Q: What does DFT-r2SCAN give for interstitial F at the (211) twin boundary in θ-CuAl2 (most stable interstitial site, one solute atom per 0.74 nm²) (remark: not checked against measurements)?
A: The segregation energy from an interstitial site in bulk CuAl2 (negative if bound) is -0.47 eV.

Task: estimate the r²SCAN+rVV10 result for a single Mo adatom on Ru(0001) with a quarter monolayer of O (remark: the adatom is metastable, as it's lower once it enters or rearranges the surface; the slab's magnetism may be an artefact; the added element's arrangement is assumed).
Answer: distance to the nearest O atom (at its lowest site) 1.81 Å, height above the clean surface's outermost atom (at its lowest site) 0.87 Å, Bader charge (at its lowest site) 1.97 e and magnitude of its Hirshfeld spin moment (at its lowest site) 0.00 μB

Task: estimate the CCSD(T)//ωB97X-D3(BJ) result for SiF₄ → SiF₃ + F (gas phase) (remark: not checked against measurements).
Answer: bond dissociation energy at 0 K 7.09 eV

Q: What does r²SCAN+rVV10 give for one H2O molecule in hydrogenated silicon nitride glass (SiN:H, H atomic fraction 20%) represented by Si₄₄N₆₂H₂₆ (at one cell's bottleneck, in a ring of 9 Si and 9 N atoms, centred 1.4 Å from the nearest atom of the undisturbed glass, closest contact H to N 1.49 Å) (remark: the glass is a bond-switching model; for the intact gas, which may also react with the glass)?
A: The length of the hop over the barrier is 3.5 Å, the largest net move of an atom of the glass in the hop over the barrier is 0.9 Å, the barrier of that single hop from its shallower side (at coarser settings) is 0.74 eV and the barrier of that single hop from its deeper side (at coarser settings) is 1.23 eV.

Task: estimate the r²SCAN+rVV10 result for an adatom of K on free-standing monolayer InSe (remark: a shallow level, mostly set by the cell's size; depends on the cell's size; such values missed their lab check).
Answer: transition level above valence band (+1/0) 1.73 eV, transition level below conduction band (+1/0) 0.34 eV and transition level relative to the vacuum level (+1/0) -4.54 eV

Q: What does DFT (LDA) give for antipolar o-Hf₀.₅Zr₀.₅O₂ (Pbca) with 6.25% Al cation substitution compensated by 1.56% vacancies on the O sublattice (stress-free, one quasi-random Hf15Zr15Al2O63 cell) (remark: not checked against measurements)?
A: The calculated band gap (counting any defect levels) is 3.7 eV.

Q: What does rev-vdW-DF2//r²SCAN+rVV10 give for the removal of one surface atom as AlH3(g) on H adsorbed on clean Al(110), coverage 6.7 nm⁻² (0.90 nm² cell) (remark: not checked against measurements; a rebuilt layer, which a real surface needn't reach; an upper bound)?
A: The removal energy (at the easiest site found, with any ligands taken from the surface) is 1.62 eV.

Q: What does rev-vdW-DF2 give for NO on a TiN(111) slab whose next N layer is fully exchanged for O (coverage 1.08 per nm², intact) (remark: not checked against measurements; an idealized termination; a bond of the surface opens)?
A: The adsorption energy (negative if bound) is -0.92 eV.

Q: What does PBEsol on rescaled r²SCAN geometries give for a free-standing 0.65 nm diameter [100] nanowire of Nb (space group Im-3m) (6 atoms per repeat) (remark: this method missed its lab check on elements' work functions)?
A: The work function is 3.57 eV.

Task: estimate the HISS result for an O vacancy near the interface of SiO2 on Si(001) (model 2) (1.4 Å into the Si from interface 1, total charge 0, reaction: Si-Si + H2O → Si-OH + H-Si) (remark: one path at one site in one model; may include a change elsewhere in the stack; not checked against measurements).
Answer: energy of the initial state relative to the neutral site alone and H2O in the gas -0.01 eV, energy of the transition state relative to the neutral site alone and H2O in the gas 1.47 eV and energy of the final state relative to the neutral site alone and H2O in the gas -0.04 eV

Q: What does r²SCAN-D4/SMD//B3LYP-D4 give for the aqueous cleavage of the Si-Si bond of Si(OH)3-SiH3 (a cluster model of silicon) by HF2⁻ (3 further explicit waters, etchant at 1 mol/L, an alternative to the lowest path found, associative path) (remark: this method missed its lab check)?
A: The Gibbs energy barrier at 25 °C (largest rise from the reactants or any minimum reached first) is 52.4 kJ/mol.

Task: estimate the HSE06 on r²SCAN geometries result for an O atom (bonded to 3 In and 1 Ga at 1.87 to 2.56 Å) in amorphous In-Ga-O with In:Ga = 3:1 (defect-free, quenched sample 2) (remark: such values missed their lab check; a learned potential made the glass).
Answer: quadrupole coupling C_Q of ¹⁷O 3.48 MHz

Q: What does PBE0-D3(BJ) give for gaseous Ge(CH2Ph)Cl3?
A: The Ge-C distance (centre to ligand) is 1.944 Å, the Ge-Cl distance (centre to ligand) is 2.138 Å, the intrinsic atomic orbital charge on the central Ge is 1.03 e and the Bader charge on the central Ge is 1.84 e.

Q: What does r²SCAN with half a core hole give for an O atom (neighbours Zn at 1.85 Å (which has 3 O), Zn at 2.01 Å (4 O), Zn at 2.02 Å (4 O), In at 2.24 Å (6 O)) in a-InGaZnO (In:Ga:Zn = 1:1:2) (defect-free, quenched sample 1, 1 eV broadening, energy scale calibrated to ZnO's measured peak) (remark: not checked against measurements; a learned potential made the glass)?
A: The peak cross-section of the O K-edge absorption (1st of 3 peaks) is 1.00 Mb, the peak cross-section of the O K-edge absorption (2nd of 3 peaks) is 0.85 Mb and the peak cross-section of the O K-edge absorption (3rd of 3 peaks) is 0.91 Mb.

Q: What does DFT-PBEsol give for planar-constrained hexagonal h-GaN with 33.3% of the cations replaced by Sc (clamped to the wurtzite phase's (0001) plane at +3% biaxial strain, one quasi-random Ga32Sc16N48 cell) (remark: not checked against measurements)?
A: The lattice constant a is 3.398 Å and the lattice constant c is 4.625 Å.

Task: estimate the DFT-PBEsol result for Ge,Ti-codoped polar orthorhombic Hf₀.₅Zr₀.₅O₂ (Pca2₁) with 3.12% Ge and 3.12% Ti on the cation sites (stress-free, one quasi-random Hf15Zr15GeTiO64 cell) (remark: not checked against measurements).
Answer: Hill bulk modulus 190 GPa and Hill shear modulus 99 GPa

Q: What does r²SCAN+rVV10//rev-vdW-DF2 give for the elementary step SiF₂I* → SiF₂* + I* on the Si-terminated (011) surface of IrSi (axes b < a < c) (remark: not checked against measurements)?
A: The reaction energy (each species adsorbed separately) is -0.64 eV.

Task: estimate the scalar-relativistic r²SCAN result for an isolated pair of neutral Cu and Cd atoms (lowest electronic state found, classical scattering by the repulsive part of the potential, by centre-of-mass energy) (remark: not checked against measurements).
Answer: momentum-transfer cross section (at 100 eV) 4.35 Å², momentum-transfer cross section (at 300 eV) 2.74 Å², momentum-transfer cross section (at 1000 eV) 1.48 Å² and momentum-transfer cross section (at 3000 eV) 0.796 Å²

Q: What does DFT-r2SCAN give for Zn at the Ru(0001)/Si-terminated 3C-SiC(111) coincidence interface (substituting for Ru 1.2 Å from the interface plane, one solute atom per 0.76 nm², matched at 4:3 surface cells, rotated by 30°, SiC strained by 1.4% and 1.4%) (remark: not checked against measurements; an idealized interface, with no sites tried inside the SiC)?
A: The segregation energy from a substitutional site in bulk Ru (negative if bound) is -0.63 eV.

Q: What does DFT-HSE06 give for an N vacancy near the interface of SiO2 on the polar faces of GaN (5.9 Å into the GaN from interface 2, the N face, (000-1), of GaN against SiO2, at a site bonded to 4 Ga) (remark: one site in one model; shallow levels aren't counted)?
A: The stable charge with the Fermi level at the VBM of GaN is 3 e and the stable charge with the Fermi level at the CBM of GaN is -1 e.

Task: estimate the r²SCAN+rVV10//rev-vdW-DF2 result for HCOOH* → HCOO* + H* on Mo(110) already carrying 10.7 × 10¹⁴ O adatoms/cm² (1.12 nm² cell) (remark: not checked against measurements; the layer rearranges into a lower form than its reference; the layer has a lower arrangement that the search missed).
Answer: reaction energy (each species adsorbed separately) -1.18 eV

Q: What does ωB97X-D3(BJ) give for gaseous BMeF⁺ (singlet, cation of: fluoro(methyl)boron)?
A: The Hirshfeld charge on the B atom is 0.66 e, the Hirshfeld charge on the methyl ligand is 0.30 e and the Hirshfeld charge on the F atom is 0.04 e.

Q: What does ωB97X-D3(BJ) give for the reactant complex of the gas-phase ligand exchange WH2Cp2 + AlCl3 → WHCp2Cl + AlHCl2 (singlet)?
A: The Al-H distance (bond that the reaction forms) is 1.98 Å and the Al-H Mayer bond order (bond that the reaction forms) is 0.20.

Task: estimate the scalar-relativistic ωB97M-V result for an isolated pair of neutral Si and Mn atoms (lowest electronic state found, relative to the separate atoms) (remark: not checked against measurements).
Answer: interaction energy (1.6 Å apart) 3.684 eV, interaction energy (1.8 Å apart) 0.555 eV and interaction energy (2 Å apart) -0.810 eV